Computed values

compound  symmetry  functional  result
Na2NiMn2O6  C2/m  r2SCAN+U  magnetisation 0.39 T
monoclinic Co3Ni5  P2/m, no. 10  DFT-r2SCAN  magnetisation 1.26 T; spin polarisation at Fermi level -69 %